Relaxed structures from a DFT study of interstitial H at the Ga core of the 30° Shockley partial in GaP (F-43m)

They can include metastable forms and reference structures, such as a clean host or a free molecule. Learned potentials proposed many of the starting structures, and made any amorphous part.

The defect in the perfect supercell (Ga288HP288, charge +1), relaxed in r2SCAN:
577
Lattice="20.0321 -18.8864 0 20.0321 18.8864 0 0 0 15.4207" pbc="T T T"
P 20.033 -16.523 0
Ga 22.26 -15.738 0.001
P 15.583 -13.368 0.001
P 22.258 -13.377 0
Ga 17.81 -12.585 0
Ga 24.483 -12.594 0.001
P 11.129 -10.225 0
P 17.808 -10.226 0
P 24.482 -10.232 0.001
Ga 13.355 -9.44 0
Ga 20.034 -9.441 0
Ga 26.705 -9.448 0.006
P 13.355 -7.08 0
P 20.034 -7.081 0
P 26.71 -7.083 -0.001
Ga 8.903 -6.295 0
Ga 15.582 -6.296 0
Ga 22.258 -6.294 0
Ga 28.931 -6.295 0.03
P 8.902 -3.935 0
P 15.582 -3.936 0
P 22.259 -3.934 0
P 28.93 -3.933 -0.001
P 35.614 -3.934 0.005
Ga 11.129 -3.151 0
Ga 4.452 -3.148 0
Ga 17.807 -3.15 0
Ga 24.48 -3.143 0.001
P 4.45 -0.788 0
P 11.129 -0.791 0
P 17.808 -0.79 0
P 24.483 -0.784 0
P 37.84 -0.782 0.001
P 31.151 -0.727 0.018
Ga 0.005 0.003 0.001
Ga 6.677 -0.005 0
Ga 13.355 -0.008 0
Ga 20.032 -0.001 0
Ga 26.705 0.008 0.003
Ga 33.393 0.027 0.011
P 6.675 2.355 0
P 13.355 2.353 0.001
P 20.033 2.359 0
P 26.709 2.366 0
P 33.389 2.38 0.002
Ga 8.901 3.135 0.001
Ga 15.582 3.135 0.001
Ga 22.257 3.148 0
Ga 28.93 3.162 0.002
Ga 35.618 3.161 0.002
P 8.899 5.497 0.002
P 15.584 5.497 0.002
P 22.258 5.509 0
P 28.934 5.519 0.001
Ga 11.127 6.269 0.003
Ga 17.809 6.287 0.001
Ga 24.483 6.298 0
Ga 31.16 6.303 0.001
P 11.126 8.634 0.005
P 17.809 8.65 0.002
P 24.483 8.658 0
Ga 13.369 9.368 0.026
Ga 20.036 9.441 0
Ga 26.709 9.447 0
P 20.034 11.802 0.002
P 26.708 11.806 0
Ga 22.262 12.591 0.001
P 22.257 14.951 0
Ga 17.817 15.744 0.002
Ga 31.113 -3.067 0.08
P 13.386 11.75 0.054
Ga 18.922 -15.735 1.928
P 18.92 -13.375 1.928
P 25.595 -13.382 1.928
Ga 14.469 -12.583 1.929
Ga 21.146 -12.59 1.928
P 14.469 -10.225 1.928
P 21.145 -10.23 1.928
P 27.819 -10.238 1.929
Ga 10.016 -9.44 1.928
Ga 16.695 -9.441 1.928
Ga 23.369 -9.444 1.929
P 10.016 -7.08 1.928
P 16.695 -7.081 1.927
P 23.372 -7.083 1.927
P 30.041 -7.096 1.94
Ga 12.242 -6.295 1.928
Ga 18.92 -6.295 1.927
Ga 25.594 -6.294 1.93
Ga 32.248 -6.295 1.946
P 5.563 -3.934 1.928
P 12.242 -3.936 1.928
P 18.921 -3.936 1.927
P 25.594 -3.934 1.928
P 32.277 -3.932 1.931
Ga 14.468 -3.151 1.928
Ga 7.79 -3.15 1.928
Ga 21.144 -3.147 1.928
Ga 27.813 -3.142 1.935
Ga 34.503 -3.136 1.934
P 1.113 -0.786 1.929
P 7.789 -0.79 1.928
P 14.469 -0.791 1.928
P 21.145 -0.787 1.927
P 27.82 -0.781 1.929
P 34.501 -0.779 1.93
Ga 3.34 0 1.928
Ga 10.015 -0.007 1.928
Ga 16.694 -0.006 1.928
Ga 23.369 0.002 1.928
Ga 30.034 0.036 1.949
Ga 36.73 0.008 1.929
P 3.338 2.36 1.928
P 10.015 2.354 1.929
P 16.695 2.355 1.929
P 23.37 2.362 1.928
P 30.043 2.387 1.935
P 36.727 2.366 1.928
Ga 5.564 3.143 1.928
Ga 12.242 3.134 1.929
Ga 18.92 3.143 1.928
Ga 25.594 3.152 1.929
Ga 32.273 3.162 1.932
P 12.242 5.496 1.931
P 18.92 5.505 1.929
P 25.596 5.512 1.928
P 32.274 5.519 1.929
Ga 7.788 6.286 1.929
Ga 14.472 6.267 1.935
Ga 21.146 6.294 1.928
Ga 27.82 6.303 1.929
P 21.145 8.655 1.928
P 27.821 8.662 1.928
Ga 10.011 9.425 1.934
Ga 16.701 9.438 1.929
Ga 23.371 9.444 1.928
P 16.693 11.803 1.929
P 23.37 11.804 1.929
Ga 18.923 12.592 1.928
Ga 25.597 12.592 1.928
P 18.92 14.953 1.929
Ga 21.149 15.741 1.928
P 14.481 8.628 1.95
P 20.032 -16.524 3.855
Ga 22.259 -15.739 3.855
P 15.581 -13.374 3.855
P 22.258 -13.378 3.855
Ga 17.807 -12.588 3.855
Ga 24.483 -12.594 3.856
P 11.129 -10.225 3.856
P 17.807 -10.229 3.855
P 24.483 -10.232 3.855
Ga 13.355 -9.44 3.856
Ga 20.032 -9.443 3.855
Ga 26.706 -9.447 3.857
P 13.356 -7.081 3.855
P 20.033 -7.083 3.855
P 26.706 -7.085 3.856
Ga 8.903 -6.294 3.855
Ga 15.582 -6.296 3.855
Ga 22.257 -6.295 3.855
Ga 28.925 -6.294 3.865
P 8.903 -3.935 3.855
P 15.582 -3.936 3.855
P 22.258 -3.935 3.855
P 28.934 -3.934 3.856
P 35.613 -3.932 3.856
Ga 11.129 -3.151 3.855
Ga 17.807 -3.151 3.855
Ga 4.452 -3.147 3.855
Ga 24.48 -3.145 3.857
Ga 31.155 -3.141 3.863
P 4.451 -0.787 3.855
P 11.129 -0.791 3.856
P 17.808 -0.791 3.855
P 24.482 -0.785 3.856
P 31.16 -0.78 3.856
P 37.839 -0.784 3.856
Ga 0.002 0.003 3.856
Ga 6.677 -0.003 3.855
Ga 13.355 -0.008 3.856
Ga 20.032 -0.002 3.855
Ga 26.704 0.006 3.857
Ga 33.386 0.009 3.858
P 6.676 2.358 3.855
P 13.356 2.353 3.856
P 20.033 2.359 3.855
P 26.708 2.365 3.856
P 33.387 2.367 3.856
Ga 8.902 3.14 3.856
Ga 15.582 3.135 3.858
Ga 22.257 3.148 3.855
Ga 28.929 3.164 3.862
Ga 35.614 3.154 3.856
P 8.902 5.503 3.856
P 15.585 5.496 3.861
P 22.258 5.509 3.855
P 28.933 5.521 3.858
Ga 11.128 6.284 3.857
Ga 17.808 6.291 3.856
Ga 24.483 6.298 3.855
Ga 31.16 6.303 3.857
P 11.129 8.648 3.858
P 17.808 8.654 3.857
P 24.483 8.658 3.855
Ga 13.351 9.437 3.86
Ga 20.035 9.442 3.856
Ga 26.708 9.448 3.855
P 13.355 11.802 3.855
P 20.031 11.804 3.856
P 26.708 11.807 3.855
Ga 15.581 12.595 3.856
Ga 22.258 12.592 3.855
P 22.257 14.952 3.856
Ga 17.809 15.744 3.856
Ga 18.921 -15.736 5.783
P 18.919 -13.376 5.783
P 25.596 -13.381 5.783
Ga 14.468 -12.587 5.783
Ga 21.145 -12.591 5.783
P 14.468 -10.227 5.783
P 21.145 -10.23 5.783
P 27.821 -10.235 5.783
Ga 10.015 -9.438 5.783
Ga 16.694 -9.442 5.783
Ga 23.369 -9.444 5.783
P 10.016 -7.08 5.783
P 16.695 -7.082 5.783
P 23.369 -7.083 5.783
P 30.048 -7.087 5.783
Ga 12.242 -6.295 5.783
Ga 18.92 -6.296 5.783
Ga 25.591 -6.295 5.783
Ga 32.27 -6.294 5.783
P 5.563 -3.934 5.783
P 12.242 -3.936 5.783
P 18.92 -3.936 5.783
P 25.595 -3.934 5.783
P 32.275 -3.933 5.783
Ga 14.468 -3.152 5.783
Ga 7.79 -3.149 5.783
Ga 21.144 -3.148 5.783
Ga 27.817 -3.142 5.783
Ga 34.5 -3.14 5.783
P 1.112 -0.786 5.783
P 7.79 -0.789 5.783
P 14.469 -0.792 5.783
P 21.145 -0.788 5.783
P 27.821 -0.783 5.783
P 34.5 -0.782 5.783
Ga 3.339 0 5.783
Ga 10.016 -0.005 5.783
Ga 16.695 -0.008 5.783
Ga 23.368 0.002 5.783
Ga 30.045 0.008 5.783
Ga 36.727 0.006 5.783
P 3.338 2.36 5.783
P 10.016 2.356 5.783
P 16.697 2.352 5.783
P 23.369 2.362 5.783
P 30.047 2.368 5.783
P 36.726 2.365 5.783
Ga 5.564 3.144 5.783
Ga 12.242 3.138 5.783
Ga 18.92 3.144 5.783
Ga 25.593 3.152 5.783
Ga 32.272 3.156 5.783
P 12.242 5.501 5.783
P 18.921 5.506 5.783
P 25.595 5.512 5.783
P 32.274 5.514 5.783
Ga 7.788 6.289 5.783
Ga 14.467 6.287 5.783
Ga 21.146 6.295 5.783
Ga 27.818 6.307 5.783
P 14.468 8.652 5.783
P 21.146 8.656 5.783
P 27.82 8.665 5.783
Ga 10.011 9.437 5.783
Ga 16.694 9.442 5.783
Ga 23.372 9.444 5.783
P 16.692 11.804 5.783
P 23.369 11.805 5.783
Ga 18.92 12.593 5.783
Ga 25.596 12.593 5.783
P 18.919 14.953 5.783
Ga 21.146 15.741 5.783
P 20.032 -16.524 7.71
Ga 22.259 -15.739 7.71
P 15.581 -13.374 7.71
P 22.258 -13.378 7.71
Ga 17.807 -12.588 7.71
Ga 24.483 -12.594 7.71
P 11.129 -10.225 7.71
P 17.807 -10.229 7.71
P 24.483 -10.232 7.71
Ga 13.355 -9.44 7.71
Ga 20.032 -9.443 7.71
Ga 26.706 -9.447 7.708
P 13.356 -7.081 7.71
P 20.033 -7.083 7.711
P 26.706 -7.085 7.709
Ga 8.903 -6.294 7.71
Ga 15.582 -6.296 7.71
Ga 22.257 -6.295 7.71
Ga 28.925 -6.294 7.7
P 8.902 -3.935 7.71
P 15.582 -3.936 7.71
P 22.258 -3.935 7.71
P 28.934 -3.934 7.709
P 35.613 -3.932 7.71
Ga 11.129 -3.151 7.71
Ga 17.807 -3.151 7.71
Ga 4.452 -3.147 7.71
Ga 24.48 -3.145 7.709
Ga 31.155 -3.141 7.703
P 4.451 -0.787 7.71
P 11.129 -0.791 7.71
P 17.808 -0.791 7.711
P 24.482 -0.785 7.71
P 31.16 -0.78 7.71
P 37.839 -0.784 7.71
Ga 0.002 0.003 7.71
Ga 6.677 -0.003 7.71
Ga 13.355 -0.008 7.71
Ga 20.032 -0.002 7.71
Ga 26.704 0.006 7.708
Ga 33.386 0.009 7.707
P 6.676 2.358 7.71
P 13.356 2.353 7.709
P 20.033 2.359 7.71
P 26.708 2.366 7.71
P 33.387 2.367 7.71
Ga 8.902 3.14 7.71
Ga 15.582 3.135 7.708
Ga 22.257 3.148 7.71
Ga 28.929 3.164 7.704
Ga 35.614 3.154 7.71
P 8.902 5.503 7.71
P 15.585 5.496 7.704
P 22.258 5.509 7.71
P 28.933 5.521 7.708
Ga 11.128 6.284 7.709
Ga 17.808 6.291 7.71
Ga 24.483 6.298 7.71
Ga 31.16 6.303 7.709
P 11.129 8.648 7.708
P 17.808 8.654 7.708
P 24.483 8.658 7.71
Ga 13.351 9.437 7.706
Ga 20.035 9.442 7.71
Ga 26.708 9.448 7.711
P 13.355 11.802 7.711
P 20.031 11.804 7.71
P 26.708 11.807 7.71
Ga 15.581 12.595 7.709
Ga 22.258 12.592 7.71
P 22.257 14.952 7.71
Ga 17.809 15.744 7.71
Ga 18.922 -15.735 9.637
P 18.92 -13.375 9.638
P 25.595 -13.382 9.637
Ga 14.469 -12.583 9.637
Ga 21.146 -12.59 9.637
P 14.469 -10.225 9.637
P 21.145 -10.23 9.638
P 27.819 -10.238 9.636
Ga 10.016 -9.44 9.638
Ga 16.695 -9.441 9.638
Ga 23.369 -9.444 9.637
P 10.016 -7.08 9.638
P 16.695 -7.081 9.638
P 23.372 -7.083 9.639
P 30.041 -7.096 9.626
Ga 12.242 -6.295 9.638
Ga 18.92 -6.295 9.638
Ga 25.594 -6.294 9.636
Ga 32.248 -6.295 9.62
P 5.563 -3.934 9.638
P 12.242 -3.936 9.638
P 18.921 -3.936 9.638
P 25.594 -3.934 9.638
P 32.277 -3.932 9.635
Ga 14.468 -3.151 9.638
Ga 7.79 -3.15 9.638
Ga 21.144 -3.147 9.638
Ga 27.813 -3.142 9.631
Ga 34.503 -3.136 9.632
P 1.113 -0.786 9.637
P 7.789 -0.79 9.638
P 14.468 -0.791 9.638
P 21.145 -0.787 9.638
P 27.82 -0.781 9.636
P 34.501 -0.779 9.636
Ga 3.34 0 9.638
Ga 10.015 -0.007 9.637
Ga 16.694 -0.006 9.638
Ga 23.369 0.002 9.637
Ga 30.034 0.036 9.617
Ga 36.73 0.008 9.637
P 3.338 2.36 9.637
P 10.015 2.354 9.637
P 16.695 2.355 9.637
P 23.37 2.362 9.638
P 30.043 2.387 9.631
P 36.727 2.366 9.638
Ga 5.564 3.143 9.637
Ga 12.241 3.134 9.636
Ga 18.92 3.143 9.637
Ga 25.594 3.152 9.637
Ga 32.273 3.162 9.634
P 12.242 5.496 9.635
P 18.92 5.505 9.637
P 25.596 5.512 9.638
P 32.274 5.519 9.637
Ga 7.788 6.286 9.636
Ga 14.472 6.267 9.631
Ga 21.146 6.294 9.638
Ga 27.82 6.303 9.637
P 14.481 8.628 9.616
P 21.145 8.655 9.637
P 27.821 8.662 9.638
Ga 10.011 9.425 9.632
Ga 16.701 9.438 9.637
Ga 23.371 9.444 9.638
P 16.692 11.803 9.637
P 23.37 11.804 9.637
Ga 18.923 12.592 9.638
Ga 25.597 12.592 9.638
P 18.92 14.953 9.636
Ga 21.149 15.741 9.638
Ga 28.931 -6.295 11.536
Ga 31.113 -3.066 11.486
P 31.151 -0.726 11.548
Ga 13.369 9.368 11.54
P 13.385 11.75 11.512
P 20.033 -16.523 11.565
Ga 22.26 -15.738 11.565
P 15.583 -13.368 11.565
P 22.258 -13.378 11.565
Ga 17.81 -12.585 11.565
Ga 24.483 -12.594 11.564
P 11.129 -10.225 11.565
P 17.808 -10.226 11.565
P 24.482 -10.232 11.565
Ga 13.355 -9.44 11.565
Ga 20.034 -9.441 11.565
Ga 26.705 -9.448 11.56
P 13.355 -7.08 11.565
P 20.034 -7.081 11.566
P 26.71 -7.083 11.566
Ga 8.903 -6.295 11.565
Ga 15.582 -6.296 11.565
Ga 22.258 -6.294 11.566
P 8.902 -3.935 11.565
P 15.582 -3.936 11.565
P 22.259 -3.934 11.566
P 28.93 -3.932 11.566
P 35.614 -3.934 11.56
Ga 11.129 -3.151 11.565
Ga 4.452 -3.148 11.566
Ga 17.807 -3.15 11.565
Ga 24.48 -3.143 11.565
P 4.45 -0.788 11.565
P 11.129 -0.791 11.565
P 17.808 -0.79 11.565
P 24.483 -0.784 11.565
P 37.84 -0.782 11.565
Ga 0.005 0.003 11.564
Ga 6.677 -0.005 11.565
Ga 13.355 -0.008 11.565
Ga 20.032 -0.001 11.565
Ga 26.705 0.008 11.563
Ga 33.393 0.027 11.555
P 6.675 2.355 11.565
P 13.355 2.353 11.565
P 20.033 2.359 11.565
P 26.708 2.366 11.565
P 33.389 2.38 11.563
Ga 8.901 3.135 11.565
Ga 15.582 3.135 11.565
Ga 22.257 3.148 11.565
Ga 28.93 3.162 11.563
Ga 35.618 3.161 11.563
P 8.899 5.497 11.564
P 15.584 5.497 11.563
P 22.258 5.509 11.565
P 28.934 5.519 11.565
Ga 11.127 6.269 11.563
Ga 17.809 6.286 11.564
Ga 24.483 6.298 11.566
Ga 31.16 6.303 11.565
P 11.126 8.634 11.56
P 17.809 8.65 11.564
P 24.483 8.658 11.565
Ga 20.036 9.441 11.566
Ga 26.709 9.447 11.565
P 20.034 11.802 11.564
P 26.708 11.806 11.565
Ga 15.61 12.59 11.577
Ga 22.262 12.591 11.565
P 22.257 14.952 11.565
Ga 17.817 15.744 11.564
Ga 18.93 -15.726 13.493
P 18.924 -13.369 13.493
P 25.588 -13.388 13.493
Ga 14.469 -12.583 13.493
Ga 21.149 -12.586 13.493
P 27.796 -10.258 13.493
P 14.469 -10.225 13.493
P 21.148 -10.227 13.493
Ga 10.016 -9.439 13.493
Ga 16.695 -9.44 13.493
Ga 23.372 -9.442 13.493
P 10.016 -7.08 13.493
P 16.695 -7.081 13.493
P 23.374 -7.081 13.493
P 29.989 -7.136 13.493
Ga 32.276 -6.876 13.494
Ga 12.242 -6.295 13.493
Ga 18.92 -6.295 13.493
Ga 25.595 -6.291 13.493
H 32.257 -4.992 13.492
P 5.563 -3.935 13.493
P 12.242 -3.936 13.493
P 18.921 -3.935 13.493
P 25.596 -3.932 13.493
P 32.272 -3.569 13.493
Ga 7.79 -3.15 13.493
Ga 14.468 -3.151 13.493
Ga 21.144 -3.147 13.493
Ga 27.814 -3.136 13.493
Ga 34.591 -3.072 13.493
P 1.112 -0.787 13.493
P 7.789 -0.79 13.493
P 14.468 -0.791 13.493
P 21.146 -0.787 13.493
P 27.82 -0.779 13.493
P 34.518 -0.73 13.493
Ga 3.339 -0.002 13.493
Ga 10.015 -0.008 13.493
Ga 16.694 -0.006 13.493
Ga 23.369 0.003 13.493
Ga 30.035 0.028 13.493
Ga 36.751 0.033 13.493
P 3.335 2.358 13.493
P 10.015 2.353 13.493
P 16.695 2.354 13.493
P 23.37 2.363 13.493
P 30.045 2.381 13.493
P 36.735 2.384 13.493
Ga 5.561 3.138 13.493
Ga 12.242 3.133 13.493
Ga 18.92 3.143 13.493
Ga 25.594 3.152 13.493
Ga 32.274 3.162 13.493
P 12.242 5.496 13.493
P 18.92 5.505 13.493
P 25.596 5.512 13.493
P 32.274 5.518 13.493
Ga 7.781 6.268 13.493
Ga 14.471 6.269 13.493
Ga 21.146 6.293 13.493
Ga 27.82 6.303 13.493
P 14.474 8.635 13.493
P 21.146 8.655 13.493
P 27.821 8.662 13.493
Ga 9.986 9.368 13.493
Ga 16.702 9.426 13.493
Ga 23.372 9.444 13.493
P 16.707 11.791 13.493
P 23.37 11.804 13.493
Ga 18.935 12.592 13.493
Ga 25.597 12.592 13.493
P 18.92 14.952 13.493
Ga 21.149 15.74 13.493
Ga 15.61 12.59 15.409
